First-principles data

| Crystal | Space group | System | Functional | Remark | Result | expt. |
|---|---|---|---|---|---|---|
| Pb3Sc2Ge | Pm, no. 6 | - | HSE | - | density of states within about 0.2 eV of the Fermi level 0.433 states/eV per atom | - |
| RhNb2 | Fmmm, no. 69 | - | rev-vdW-DF2 | - | density of states within about 0.2 eV of the Fermi level 1.003 states/eV per atom; mean Fermi velocity 4.357 10⁵ m/s; shear modulus (Hill average) 56.84 GPa; Young's modulus (Hill average) 156.2 GPa; Poisson's ratio (Hill average) 0.374; longitudinal speed of sound in a polycrystal 5.423 km/s | - |
| GaFe2Ti | Fm-3m, no. 225 | - | GGA-PBEsol | doubtful: the cells may differ in a second way, such as a distortion that only some of them made, so their differences needn't come from the stated change | density of states within about 0.2 eV of the Fermi level 0.859 states/eV per atom | - |
| Al4CuGdGe2 | R-3m, no. 166 | - | GGA-PBEsol | - | density of states within about 0.2 eV of the Fermi level 0.245 states/eV per atom; spin polarisation near the Fermi level -25.67 %; largest spin moment on one atom 6.959 μB | - |
| ZrGe2 | P6_222, no. 180 | - | OFR2 | - | density of states within about 0.2 eV of the Fermi level 0.397 states/eV per atom | - |
| WSi2 | Cmcm, no. 63 | - | OFR2 | - | density of states within about 0.2 eV of the Fermi level 0.306 states/eV per atom | - |
| Al6CoLa | P4/mmm, no. 123 | - | HSE | - | density of states within about 0.2 eV of the Fermi level 0.354 states/eV per atom | - |
| Ni4Co2AuIn3 | Pm | +1.5% biaxial strain in the (001) plane | GGA-PBEsol | - | density of states within about 0.2 eV of the Fermi level 1.097 states/eV per atom; spin polarisation near the Fermi level -53.69 %; largest spin moment on one atom 1.868 μB; energy relative to the unstrained cell 2.522 meV/atom; mean in-plane stress, positive in tension 1.718 GPa | - |
| In3As2Sb | Immm, no. 71 | biaxially strained by +1% in the (001) plane | LDA | - | density of states within about 0.2 eV of the Fermi level 0.544 states/eV per atom; energy relative to the unstrained cell 1.295 meV/atom; mean in-plane stress, positive in tension 0.869 GPa | - |
| Al2In3N4Sb | R3m, no. 160 | external pressure of 4.5 GPa | r²SCAN | - | density of states within about 0.2 eV of the Fermi level 0.127 states/eV per atom | - |
| Ir2RhSc3Ge3 | Amm2, no. 38 | with the lattice vectors of Sc3RhCo2Ge3 | r²SCAN | - | density of states within about 0.2 eV of the Fermi level 0.294 states/eV per atom | - |
| Ta3Cr5 | Cmmm | - | optB88-vdW | - | density of states within about 0.2 eV of the Fermi level 0.642 states/eV per atom | - |
| La2FeIr4Pb3 | P-4m2 | - | GGA-PBEsol | - | density of states within about 0.2 eV of the Fermi level 0.790 states/eV per atom; spin polarisation near the Fermi level -30.86 %; shear modulus (Hill average) 21.86 GPa; Young's modulus (Hill average) 62.03 GPa; elastic constant C11 144.7 GPa; elastic constant C12 108.2 GPa | - |
| Cu3Nb5 | P4/mmm, no. 123 | - | GGA-PBEsol | - | density of states within about 0.2 eV of the Fermi level 0.863 states/eV per atom | - |
| Al2Pt2LaMg | P-3m1, no. 164 | - | r²SCAN | - | density of states within about 0.2 eV of the Fermi level 0.524 states/eV per atom | - |
| AgOF | C2/m | - | GGA-PBEsol | - | density of states within about 0.2 eV of the Fermi level 0.738 states/eV per atom | - |
| CrAs | I4_1md, no. 109 | - | GGA-PBEsol | - | density of states within about 0.2 eV of the Fermi level 0.767 states/eV per atom; mean Fermi velocity 2.181 10⁵ m/s; spin polarisation near the Fermi level 4.29 %; largest spin moment on one atom 0.687 μB | CrAs (MnP type, Pnma): ordered moment = 1.67 μB (for Cr, double helix) |
| SbBPAs | R3m, no. 160 | - | rev-vdW-DF2 | - | density of states within about 0.2 eV of the Fermi level 0.237 states/eV per atom; mean Fermi velocity 12.44 10⁵ m/s | - |
| InScCS | P2/m, no. 10 | - | OFR2 | - | density of states within about 0.2 eV of the Fermi level 0.143 states/eV per atom | - |
| Cu2LaMg | Fm-3m, no. 225 | - | HISS | - | density of states within about 0.2 eV of the Fermi level 0.709 states/eV per atom; mean Fermi velocity 5.081 10⁵ m/s | - |
| ZrHf2Zn3 | P4/mmm | on the lattice of ZrTi2Zn3 | GGA-PBEsol | - | density of states within about 0.2 eV of the Fermi level 0.212 states/eV per atom | - |
| Sc3SiS2 | Immm, no. 71 | - | r²SCAN | - | density of states within about 0.2 eV of the Fermi level 0.292 states/eV per atom | - |
| Ag2Li7 | P-31m, no. 162 | - | r²SCAN | - | density of states within about 0.2 eV of the Fermi level 0.333 states/eV per atom | - |
| Hf4NbC4 | I4/m | -3% biaxial strain in the (001) plane | r²SCAN | - | density of states within about 0.2 eV of the Fermi level 0.415 states/eV per atom; energy relative to the unstrained cell 35.28 meV/atom; mean in-plane stress, positive in tension -14.89 GPa | - |